Calculations on ordered AlAs₀.₅Sb₀.₅ in P3m1 (under biaxial strain of -2% in the (0001) plane) with PET-OMat-S (machine-learned potential) yield a lowest optical phonon frequency at Γ (imaginary shown as negative) of 33.93 cm⁻¹. With PBEsol, we obtain for CoAl3 in P4/mmm (+2.4% biaxial strain in the (001) plane, other dimensions held) a lowest optical phonon frequency at Γ (imaginary shown as negative) of 82.66 cm⁻¹. With PBEsol, we obtain for GaN₂Y in P3m1 a lowest optical phonon frequency at Γ (imaginary shown as negative) of 119.0 cm⁻¹. With PET-OMat-S (machine-learned potential), we obtain for As₂In₃P in P3m1 (uniaxially strained by +2% along [0001]) a lowest optical phonon frequency at Γ (imaginary shown as negative) of 41.36 cm⁻¹. Calculations on hexagonal chromium disilicide (under biaxial strain of -0.75% in the (0001) plane) with PBE yield a lowest optical phonon frequency at Γ (imaginary shown as negative) of 203.4 cm⁻¹. Calculations on Al₃BiO₆ in R3 with r2SCAN yield a lowest optical phonon frequency at Γ (imaginary shown as negative) of 132.3 cm⁻¹. With PBEsol, we obtain for rutile MgF2 in P42/mnm (-3.6% biaxial strain in the (001) plane) a lowest optical phonon frequency at Γ (imaginary shown as negative) of 41.18 cm⁻¹, an average high-frequency dielectric constant of 2.058, a directionally averaged long-wavelength refractive index of 1.435 and a birefringence n_∥ − n_⊥ relative to the optic axis of 0.021. As measured, unstrained MgF2 (P42/mnm) has a refractive index of 1.38 (at 500 nm) and a size of the birefringence of 0.012 (single crystal, at 589.3 nm). As measured, unstrained MgF2 (rutile, P42/mnm) has an electronic permittivity of 1.91. Calculations on Al₆As₅P in P3m1 with GFN1-xTB (tight binding) yield a lowest optical phonon frequency at Γ (imaginary shown as negative) of 36.65 cm⁻¹.